Computed values

Formula; Symmetry; Method; Result
rhombohedral yttrium scandium aluminum nitride (Y₂Sc₂AlN₅); R3m; DFT-PBE; enthalpy of formation -1.57 eV atom⁻¹
HfVO4; P-4m2; DFT-PBE; largest atomic spin magnetic moment 1.041 μB